Calculated properties

r2SCAN run on BaSrTa2O7 (space group Immm) finished: mean linear expansion coefficient α at 1000 K = 10.5 ppm/°C
r2SCAN run on inverse spinel Zn2SnO4 (space group Imma) finished: mean linear expansion coefficient α at 1000 K = 9.2 ppm/°C, mean linear expansion coefficient α at 1300 K = 9.3 ppm/°C
r2SCAN run on ZrNi2Al5 (space group I4/mmm) finished: mean linear expansion coefficient α at 100 K = 5.2 ppm/°C, mean linear expansion coefficient α at 200 K = 9.2 ppm/°C, mean linear expansion coefficient α at room temperature = 10.6 ppm/°C, mean linear expansion coefficient α at 400 K = 11.2 ppm/°C, mean linear expansion coefficient α at 500 K = 11.5 ppm/°C, mean linear expansion coefficient α at 700 K = 11.8 ppm/°C
r2SCAN run on ordered Sc1.5In0.5N (space group P6_3/mmc) finished: mean linear expansion coefficient α at 100 K = 3.8 ppm/°C, mean linear expansion coefficient α at 200 K = 7.0 ppm/°C, mean linear expansion coefficient α at room temperature = 8.4 ppm/°C, mean linear expansion coefficient α at 400 K = 9.1 ppm/°C, mean linear expansion coefficient α at 500 K = 9.4 ppm/°C, mean linear expansion coefficient α at 700 K = 9.7 ppm/°C
r2SCAN run on ZrMnP (space group Pnma) finished: mean linear expansion coefficient α at 1000 K = 12.9 ppm/°C, mean linear expansion coefficient α at 1300 K = 13.3 ppm/°C
r2SCAN run on HgBeSe2 (space group I-42d) finished: mean linear expansion coefficient α at 100 K = 4.3 ppm/°C, mean linear expansion coefficient α at 200 K = 7.4 ppm/°C, mean linear expansion coefficient α at room temperature = 8.8 ppm/°C, mean linear expansion coefficient α at 400 K = 9.4 ppm/°C, mean linear expansion coefficient α at 500 K = 9.8 ppm/°C, mean linear expansion coefficient α at 700 K = 10.1 ppm/°C
r2SCAN+rVV10 run on Td-WTe2 finished: mean linear expansion coefficient α at 100 K = 5.5 ppm/°C, mean linear expansion coefficient α at 200 K = 6.5 ppm/°C, mean linear expansion coefficient α at room temperature = 6.6 ppm/°C, mean linear expansion coefficient α at 400 K = 6.7 ppm/°C, mean linear expansion coefficient α at 500 K = 6.6 ppm/°C, mean linear expansion coefficient α at 700 K = 6.5 ppm/°C
r2SCAN run on BaAu2O4 (space group I4_1/a) finished: mean linear expansion coefficient α at 100 K = 4.4 ppm/°C, mean linear expansion coefficient α at 200 K = 6.7 ppm/°C, mean linear expansion coefficient α at room temperature = 7.9 ppm/°C, mean linear expansion coefficient α at 400 K = 8.5 ppm/°C, mean linear expansion coefficient α at 500 K = 8.8 ppm/°C, mean linear expansion coefficient α at 700 K = 9.1 ppm/°C
r2SCAN run on triclinic CaSi2O5 finished: mean linear expansion coefficient α at 100 K = 3.5 ppm/°C, mean linear expansion coefficient α at 200 K = 6.7 ppm/°C, mean linear expansion coefficient α at room temperature = 8.3 ppm/°C, mean linear expansion coefficient α at 400 K = 9.2 ppm/°C, mean linear expansion coefficient α at 500 K = 9.7 ppm/°C, mean linear expansion coefficient α at 700 K = 10.2 ppm/°C
r2SCAN run on ordered LiTa0.125Nb0.875O3 (space group R3) finished: mean linear expansion coefficient α at 200 K = 9.4 ppm/°C, mean linear expansion coefficient α at room temperature = 11.9 ppm/°C, mean linear expansion coefficient α at 400 K = 13.1 ppm/°C, mean linear expansion coefficient α at 500 K = 13.7 ppm/°C, mean linear expansion coefficient α at 700 K = 14.3 ppm/°C, mean linear expansion coefficient α at 1000 K = 14.6 ppm/°C
r2SCAN run on Mn (space group I-43m) finished: mean linear expansion coefficient α at 1000 K = 18.8 ppm/°C
r2SCAN+rVV10 run on Mo2SeS3 (space group P3m1) finished: mean linear expansion coefficient α at 100 K = 4.4 ppm/°C, mean linear expansion coefficient α at 200 K = 6.7 ppm/°C, mean linear expansion coefficient α at room temperature = 7.5 ppm/°C, mean linear expansion coefficient α at 400 K = 7.9 ppm/°C, mean linear expansion coefficient α at 500 K = 8.0 ppm/°C, mean linear expansion coefficient α at 700 K = 8.2 ppm/°C
r2SCAN run on B1 MgO finished: mean linear expansion coefficient α at 1000 K = 13.8 ppm/°C, mean linear expansion coefficient α at 1300 K = 14.0 ppm/°C
r2SCAN run on La2MoO6 (space group I4_1/acd) finished: mean linear expansion coefficient α at 100 K = 5.9 ppm/°C, mean linear expansion coefficient α at 200 K = 9.0 ppm/°C, mean linear expansion coefficient α at room temperature = 10.2 ppm/°C, mean linear expansion coefficient α at 400 K = 10.8 ppm/°C, mean linear expansion coefficient α at 500 K = 11.0 ppm/°C, mean linear expansion coefficient α at 700 K = 11.3 ppm/°C
r2SCAN run on ordered AgAlSe1.5S0.5 (space group C2) finished: mean linear expansion coefficient α at 100 K = 2.6 ppm/°C, mean linear expansion coefficient α at 200 K = 5.3 ppm/°C, mean linear expansion coefficient α at room temperature = 6.3 ppm/°C, mean linear expansion coefficient α at 400 K = 6.7 ppm/°C, mean linear expansion coefficient α at 500 K = 6.9 ppm/°C, mean linear expansion coefficient α at 700 K = 7.1 ppm/°C
r2SCAN+rVV10 run on luzonite-type In0.25Ga0.75As finished: mean linear expansion coefficient α at 1000 K = 6.7 ppm/°C, mean linear expansion coefficient α at 1300 K = 6.8 ppm/°C
r2SCAN run on eta-Mn3N2 finished: mean linear expansion coefficient α at 100 K = 3.5 ppm/°C, mean linear expansion coefficient α at 200 K = 8.0 ppm/°C, mean linear expansion coefficient α at room temperature = 10.0 ppm/°C, mean linear expansion coefficient α at 400 K = 10.9 ppm/°C, mean linear expansion coefficient α at 500 K = 11.4 ppm/°C, mean linear expansion coefficient α at 700 K = 11.7 ppm/°C
r2SCAN+rVV10 run on CdIn2SnAs4 (space group I-42m) finished: mean linear expansion coefficient α at 100 K = 2.0 ppm/°C, mean linear expansion coefficient α at 200 K = 4.3 ppm/°C, mean linear expansion coefficient α at room temperature = 4.9 ppm/°C, mean linear expansion coefficient α at 400 K = 5.2 ppm/°C, mean linear expansion coefficient α at 500 K = 5.3 ppm/°C, mean linear expansion coefficient α at 700 K = 5.4 ppm/°C
r2SCAN run on Nb5N6 (space group P6_3/mcm) finished: mean linear expansion coefficient α at 100 K = 2.6 ppm/°C, mean linear expansion coefficient α at 200 K = 4.8 ppm/°C, mean linear expansion coefficient α at room temperature = 6.1 ppm/°C, mean linear expansion coefficient α at 400 K = 6.8 ppm/°C, mean linear expansion coefficient α at 500 K = 7.2 ppm/°C, mean linear expansion coefficient α at 700 K = 7.7 ppm/°C
r2SCAN run on AlB2-type YB2 (space group P6/mmm) finished: mean linear expansion coefficient α at 100 K = 2.0 ppm/°C, mean linear expansion coefficient α at 200 K = 4.9 ppm/°C, mean linear expansion coefficient α at room temperature = 6.7 ppm/°C, mean linear expansion coefficient α at 400 K = 7.7 ppm/°C, mean linear expansion coefficient α at 500 K = 8.2 ppm/°C, mean linear expansion coefficient α at 700 K = 8.8 ppm/°C [experiment: linear thermal expansion coefficient = 8.5 10⁻⁶/K (AlB2 type, along c, 293 to 873 K)]
r2SCAN run on perovskite BaSnO3 finished: mean linear expansion coefficient α at 100 K = 4.9 ppm/°C, mean linear expansion coefficient α at 200 K = 7.6 ppm/°C, mean linear expansion coefficient α at room temperature = 9.0 ppm/°C, mean linear expansion coefficient α at 400 K = 9.7 ppm/°C, mean linear expansion coefficient α at 500 K = 10.1 ppm/°C, mean linear expansion coefficient α at 700 K = 10.5 ppm/°C [experiment: linear thermal expansion coefficient = 9.3 10⁻⁶/K (cubic, ceramic, 273 to 593 K)]
r2SCAN run on ordered Ge0.5Si0.5O2 (space group P3_121) finished: mean linear expansion coefficient α at 200 K = 6.2 ppm/°C, mean linear expansion coefficient α at room temperature = 7.8 ppm/°C, mean linear expansion coefficient α at 400 K = 8.7 ppm/°C, mean linear expansion coefficient α at 500 K = 9.2 ppm/°C, mean linear expansion coefficient α at 700 K = 9.8 ppm/°C, mean linear expansion coefficient α at 1000 K = 10.1 ppm/°C
r2SCAN run on Cu4O3 (space group I41/amd) finished: mean linear expansion coefficient α at 100 K = 0.8 ppm/°C, mean linear expansion coefficient α at 200 K = 3.1 ppm/°C, mean linear expansion coefficient α at room temperature = 4.7 ppm/°C, mean linear expansion coefficient α at 400 K = 5.6 ppm/°C, mean linear expansion coefficient α at 500 K = 6.0 ppm/°C, mean linear expansion coefficient α at 700 K = 6.5 ppm/°C
r2SCAN run on tetragonal YOF (space group P4/nmm) finished: mean linear expansion coefficient α at 100 K = 6.7 ppm/°C, mean linear expansion coefficient α at 200 K = 11.3 ppm/°C, mean linear expansion coefficient α at room temperature = 13.0 ppm/°C, mean linear expansion coefficient α at 400 K = 13.8 ppm/°C, mean linear expansion coefficient α at 500 K = 14.2 ppm/°C, mean linear expansion coefficient α at 700 K = 14.5 ppm/°C
r2SCAN run on Co7Ir (space group Fm-3m) finished: mean linear expansion coefficient α at 100 K = 4.5 ppm/°C, mean linear expansion coefficient α at 200 K = 7.1 ppm/°C, mean linear expansion coefficient α at room temperature = 7.8 ppm/°C, mean linear expansion coefficient α at 400 K = 8.0 ppm/°C, mean linear expansion coefficient α at 500 K = 8.1 ppm/°C, mean linear expansion coefficient α at 700 K = 8.1 ppm/°C
r2SCAN run on chi-WCo3 finished: mean linear expansion coefficient α at 100 K = 4.7 ppm/°C, mean linear expansion coefficient α at 200 K = 7.8 ppm/°C, mean linear expansion coefficient α at room temperature = 8.7 ppm/°C, mean linear expansion coefficient α at 400 K = 9.1 ppm/°C, mean linear expansion coefficient α at 500 K = 9.3 ppm/°C, mean linear expansion coefficient α at 700 K = 9.4 ppm/°C
r2SCAN run on SrIr2P2 (space group P3_221) finished: mean linear expansion coefficient α at 100 K = 4.0 ppm/°C, mean linear expansion coefficient α at 200 K = 6.1 ppm/°C, mean linear expansion coefficient α at room temperature = 6.9 ppm/°C, mean linear expansion coefficient α at 400 K = 7.3 ppm/°C, mean linear expansion coefficient α at 500 K = 7.5 ppm/°C, mean linear expansion coefficient α at 700 K = 7.6 ppm/°C
r2SCAN run on ordered ZnSe0.5S0.5 (space group P3m1) finished: mean linear expansion coefficient α at 100 K = 3.3 ppm/°C, mean linear expansion coefficient α at 200 K = 6.7 ppm/°C, mean linear expansion coefficient α at room temperature = 7.7 ppm/°C, mean linear expansion coefficient α at 400 K = 8.1 ppm/°C, mean linear expansion coefficient α at 500 K = 8.3 ppm/°C, mean linear expansion coefficient α at 700 K = 8.5 ppm/°C
r2SCAN run on Nb4O5 (space group P42/nmc) finished: mean linear expansion coefficient α at 100 K = 1.7 ppm/°C, mean linear expansion coefficient α at 200 K = 4.2 ppm/°C, mean linear expansion coefficient α at room temperature = 5.5 ppm/°C, mean linear expansion coefficient α at 400 K = 6.2 ppm/°C, mean linear expansion coefficient α at 500 K = 6.5 ppm/°C, mean linear expansion coefficient α at 700 K = 6.9 ppm/°C
r2SCAN run on MgNb2O6 (space group Pbcn) finished: mean linear expansion coefficient α at 1000 K = 8.3 ppm/°C, mean linear expansion coefficient α at 1300 K = 8.4 ppm/°C
r2SCAN run on FeCo3 (space group P4/mmm) finished: mean linear expansion coefficient α at 100 K = 4.0 ppm/°C, mean linear expansion coefficient α at 200 K = 7.2 ppm/°C, mean linear expansion coefficient α at room temperature = 8.2 ppm/°C, mean linear expansion coefficient α at 400 K = 8.6 ppm/°C, mean linear expansion coefficient α at 500 K = 8.8 ppm/°C, mean linear expansion coefficient α at 700 K = 9.0 ppm/°C
r2SCAN run on MgMoN2 (space group P6_3/mmc) finished: mean linear expansion coefficient α at 100 K = 1.3 ppm/°C, mean linear expansion coefficient α at 200 K = 3.9 ppm/°C, mean linear expansion coefficient α at room temperature = 5.6 ppm/°C, mean linear expansion coefficient α at 400 K = 6.5 ppm/°C, mean linear expansion coefficient α at 500 K = 7.0 ppm/°C, mean linear expansion coefficient α at 700 K = 7.5 ppm/°C